First-principles data

Formula & Space group & Case & Method & Remark & on-site spring constant k_min of manganese in the most compliant direction [eV/Å²] & Intermediate principal value of the onsite force-constant tensor Φii of the manganese atom [eV/Å²] & on-site IFC of Mn (stiffest axis) [eV/Å²] \\
\hline
bixbyite In2O3 & Ia-3 & Mn on In's site, C2-symmetric In site, charge +2, 2 unpaired electrons & DFT-r2SCAN & sensitive to a small gap between the defect's levels & 18.6 & 23.9 & 24.6 \\